Formula & Space group & Case & Theory & Remark & Result \\
\hline
hexagonal titanium platinum germanide (TiPtGe) & P-6m2 & - & SevenNet-0 (machine-learned potential) & - & bulk modulus B 151 GPa \\
monoclinic Sc-Mo-Al-Ga compound Sc$_{2}$MoAl$_{2}$Ga & C2/m & shear strain of +5.4% between the [010] and [100] directions & DFT (PBEsol) & without LO-TO splitting & highest-frequency Γ mode without LO–TO splitting 439 cm-1 \\
cubic Ca-Y-Pd-Ag compound CaYPdAg & F-43m & - & r2SCAN meta-GGA & - & formation energy from the elements -0.53 eV atom⁻¹ \\
tetragonal Rb$_{5}$NaSOTe & P4mm & - & mBEEF & - & formation energy from the elements -1.13 eV atom⁻¹ \\
orthorhombic zirconium ruthenium iridium silicide (Zr$_{2}$Ru$_{3}$IrSi$_{3}$) & Amm2 & - & r2SCAN meta-GGA & - & density of states within about 0.2 eV of the Fermi energy 0.460 states/eV per atom \\
cubic lithium yttrium rhodium antimonide (LiYRhSb) & F-43m & - & DFT (PBEsol) & - & hole effective mass (harmonic mean over directions) 0.313 m_0; G$_{H}$ 55.88 GPa; isotropic Young's modulus in the Voigt–Reuss–Hill (VRH) scheme 142.8 GPa; elastic stiffness coefficient c$_{11}$ 161.8 GPa; elastic stiffness coefficient c$_{12}$ 79.51 GPa \\
rhombohedral Ga$_{5}$PAsSb$_{3}$ & R3m & - & r2SCAN0+SOC & - & computed direct band gap 0.667 eV \\
trigonal Hf$_{3}$SSe$_{5}$ & P3m1 & pressurized to 2 GPa & r2SCAN+D3(BJ) & - & lowest ω$_{opt}$(Γ) (< 0 if imaginary) 23.65 cm-1 \\
tetragonal cesium gold iodide (Cs$_{3}$AuI$_{2}$) & I4/mmm & - & r2SCAN-L & - & formation energy from the elements -1.35 eV atom⁻¹ \\
tetragonal cadmium scandium germanide (Cd$_{2}$ScGe) & P4/mmm & in the unit cell of Mg$_{2}$ScGe & rVV10 & - & density of states within about 0.2 eV of the Fermi energy 0.381 states/eV per atom \\
orthorhombic Mg$_{3}$La$_{3}$Sc$_{3}$CdIn$_{2}$ & Imm2 & - & HSE06 hybrid DFT & - & mean atomic volume 26.6 Å³ per atom \\
tetragonal YNi$_{2}$B$_{2}$C & I4/mmm & (100) biaxial strain, ε = -2.4% & TASK & - & density of states within about 0.2 eV of the Fermi energy 0.401 states/eV per atom \\
rhombohedral ordered W$_{0.5}$Mo$_{0.5}$O$_{3}$ & R3m & - & r2SCAN meta-GGA & without LO-TO splitting & highest-frequency Γ mode without LO–TO splitting 1061 cm-1 \\
monoclinic indium aluminum bismuth arsenide (InAl$_{3}$BiAs$_{3}$) & Pm & - & HSE06 hybrid DFT & - & computed direct band gap 0.814 eV; hole effective mass (harmonic mean over directions) 0.176 m_0; G$_{H}$ 34.39 GPa; isotropic Young's modulus in the Voigt–Reuss–Hill (VRH) scheme 87.06 GPa; ν$_{VRH}$ 0.266; longitudinal wave speed c$_{L}$ in a polycrystal 4.658 km/s \\
trigonal Sn$_{3}$Ge$_{4}$C & P3m1 & - & rev-vdW-DF2 & - & mean atomic volume 25.3 Å³ per atom \\
NaSc₂BiO₆ (sodium scandium bismuth oxide) & R3, #146 & - & r2SCAN meta-GGA & - & electron band mass 0.73 m_0 \\
BaLaCuO4 & I4mm & +2% biaxial strain in the (001) plane & MACE-MPA-0 (machine-learned potential) & - & mean atomic volume 14.6 Å³ per atom \\
monoclinic lanthanum yttrium thallium telluride (LaYTl$_{2}$Te$_{4}$) & P2/m & - & DFT-LDA & - & electron band mass 0.63 m_0 \\
orthorhombic Au-Ag-In-Sn compound AuAgIn$_{3}$Sn & Pmm2 & pressurized to 3 GPa & GAM & - & density of states within about 0.2 eV of the Fermi energy 0.384 states/eV per atom \\
MgIrCuAl & F-43m & - & r2SCAN meta-GGA & - & lowest ω$_{opt}$(Γ) (< 0 if imaginary) 128.7 cm-1; dimensionless electron–phonon coupling λ$_{el}$-ph 0.258; electronic mean free path at room temperature 18.08 nm \\
trigonal zinc lead selenide (ZnPb$_{2}$Se$_{3}$) & P-3m1 & - & SevenNet-l3i5 (machine-learned potential) & - & elastic stiffness coefficient c$_{11}$ 45.49 GPa; elastic stiffness coefficient c$_{12}$ 69.42 GPa; elastic stiffness coefficient c$_{13}$ 42.90 GPa; elastic stiffness coefficient c$_{33}$ 90.92 GPa; elastic stiffness coefficient c$_{44}$ 11.97 GPa \\
hexagonal zirconium copper germanide (ZrCuGe) & P-62m & - & HSE06 hybrid DFT & doubtful: it includes the strain energy of another functional's geometry & formation energy from the elements -0.60 eV atom⁻¹ \\
HgPb3Se3Te & R3m & - & DD-RSH-CAM & - & computed band gap E$_{g}$ 1.13 eV \\
tetragonal lanthanum platinum germanide (LaPtGe$_{3}$) & I4mm & -1.5% axial strain in the [001] direction & DFT (PBEsol) & - & mean atomic volume 19.7 Å³ per atom \\
tetragonal LiBaOH & P4/nmm & - & DFT-LDA & - & hole effective mass (harmonic mean over directions) 0.885 m_0; G$_{H}$ 38.94 GPa; isotropic Young's modulus in the Voigt–Reuss–Hill (VRH) scheme 97.01 GPa; elastic stiffness coefficient c$_{11}$ 114.4 GPa; elastic stiffness coefficient c$_{12}$ 62.02 GPa \\
rhombohedral zinc gallium oxide (Zn$_{3}$Ga$_{2}$O$_{6}$) & R3m & - & DFT (PBEsol) & - & bulk modulus B 169 GPa \\
TaW4 & R-3m & +2% biaxial strain in the (11-20) plane, other dimensions held & r2SCAN meta-GGA & - & lowest ω$_{opt}$(Γ) (< 0 if imaginary) 154.2 cm-1 \\
monoclinic lead tin mercury sulfide (Pb$_{2}$Sn$_{2}$HgS$_{5}$) & Cm & - & r2SCAN meta-GGA & - & formation energy from the elements -0.49 eV atom⁻¹ \\
cubic titanium cobalt boride (TiCo$_{3}$B) & Pm-3m & - & HISS & without LO-TO splitting & highest-frequency Γ mode without LO–TO splitting 758 cm-1 \\
monoclinic InSbF$_{6}$ & C2/m & - & r2SCAN meta-GGA & without LO-TO splitting & highest-frequency Γ mode without LO–TO splitting 553 cm-1 \\
Rb2CsIrO6 & Fm-3m & - & HSE06 hybrid DFT & - & computed direct band gap 1.482 eV; median of the optical transition energies 2.996 eV \\
tetragonal Ru-Fe-Pd compound Ru$_{2}$FePd$_{5}$ & I4/mmm & - & PBEsol+SOC & not the ground state & density of states within about 0.2 eV of the Fermi energy 1.342 states/eV per atom; largest on-site spin moment 3.201 Bohr magnetons; maximum absolute site-resolved orbital moment m$_{orb}$ 0.073 Bohr magnetons \\